{"formula": "monoclinic ordered MoSi0.5Ge0.5(100) surface", "sg": "P2_1", "case": "9.9 Å thick", "xc": "DFT (PBEsol)", "workfunction [eV]": 4.38}
{"formula": "Ag", "sg": "Fm-3m", "case": "(111) surface, 4.8 Å film", "xc": "DFT (PBEsol)", "workfunction [eV]": 4.56, "observed": "work function 4.48 eV ((111) face)"}
{"formula": "Ba4Zr3SnP4Cl4", "case": "sheet", "xc": "DFT (PBEsol)", "remark": "doubtful", "workfunction [eV]": 3.51}
{"formula": "cubic LiPdAgIn intermetallic", "sg": "F-43m", "case": "(110) surface, 4.5 Å thick", "xc": "DFT (PBEsol)", "workfunction [eV]": 4.14}
{"formula": "marcasite-type ruthenium diantimonide(010) surface", "case": "6.7 Å thick", "xc": "DFT (PBE)", "workfunction [eV]": 4.66}
{"formula": "trigonal manganese platinum telluride MnPtTe2(10-10) surface", "sg": "P-3m1", "case": "11.1 Å thick", "xc": "DFT (PBE)", "workfunction [eV]": 4.72}
{"formula": "MnP-type nickel monosilicide(001) surface", "sg": "Pnma", "case": "8.3 Å thick", "xc": "vdW-DF-cx", "workfunction [eV]": 4.59, "observed": "NiSi (Pnma): work function 4.84 eV (approximate value)"}
{"formula": "cubic niobium nickel silicide NbNiSi(110) surface", "sg": "F-43m", "case": "7.9 Å thick", "xc": "DFT-LDA", "workfunction [eV]": 4.93}
{"formula": "orthorhombic ordered NbAs0.5P0.5(010) surface", "sg": "Imm2", "case": "5.1 Å thick", "xc": "DFT (PBE)", "workfunction [eV]": 4.39}
{"formula": "hcp cobalt(10-10) surface", "sg": "P6_3/mmc", "case": "6.4 Å thick", "xc": "DFT (PBEsol)", "workfunction [eV]": 4.85, "observed": "Co (P63/mmc): work function 4.97 eV (measured in UHV)"}
{"formula": "monoclinic tantalum niobium tungsten sulfide TaNbWS6", "sg": "Cm", "case": "2D form, 2-layer", "xc": "optB88-vdW", "remark": "doubtful", "workfunction [eV]": 5.94}
{"formula": "orthorhombic tungsten titanium oxide WTiO4(100) surface", "sg": "Pmma", "case": "3.9 Å thick", "xc": "DFT (PBEsol)", "workfunction [eV]": 4.48}
{"formula": "TiMoAl6", "sg": "C2/m", "case": "(010) surface, 3.8 Å film", "xc": "rev-vdW-DF2", "workfunction [eV]": 4.48}
{"formula": "TaNbTe2Se2", "case": "sheet", "xc": "DFT (PBE)", "workfunction [eV]": 5.20}
{"formula": "GdN", "sg": "Fm-3m", "case": "(001) surface, 14.8 Å film", "xc": "DFT (PBEsol)", "workfunction [eV]": 2.85}
{"formula": "monoclinic ordered TiGe0.5Si1.5(100) surface", "sg": "C2", "case": "8.4 Å thick", "xc": "BLYP", "workfunction [eV]": 3.65}
{"formula": "L10 TiGa(110) surface", "sg": "P4/mmm", "case": "9.8 Å thick", "xc": "revPBE", "workfunction [eV]": 3.63}
{"formula": "GeIn2Te4", "case": "Cl_Te (6-fold site) in a sheet, 25% Cl-doped", "xc": "WC", "remark": "doubtful", "workfunction [eV]": 4.47}
{"formula": "orthorhombic TiMo intermetallic", "sg": "Cmmm", "case": "(100) surface, 11.1 Å thick", "xc": "DFT (PBE)", "workfunction [eV]": 3.67}
{"formula": "nickel disilicide (NiSi2)", "case": "(111) surface slab, ~9 Å thick, outermost Si replaced by V", "xc": "DFT (PBEsol)", "workfunction [eV]": 4.00}
{"formula": "tetragonal Hf2RuNi intermetallic", "sg": "P4/mmm", "case": "(110) surface, 9.1 Å thick", "xc": "DFT (PBE)", "workfunction [eV]": 4.14}
{"formula": "tetragonal titanium niobium oxide TiNbO4(100) surface", "sg": "I-4m2", "case": "7.8 Å thick", "xc": "DFT (PBE)", "workfunction [eV]": 3.91}
{"formula": "Ca2AgSi", "case": "(010) film, about 8 Å thick (on the ordered crystal's own axes)", "xc": "PBE+rVV10L", "workfunction [eV]": 3.05}
{"formula": "ε-tantalum nitride(10-10) surface", "sg": "P-62m", "case": "12.0 Å thick", "xc": "DFT-LDA", "workfunction [eV]": 4.15, "observed": "TaN (phase not stated): work function 4.3 eV (film, approximate, gate metal)"}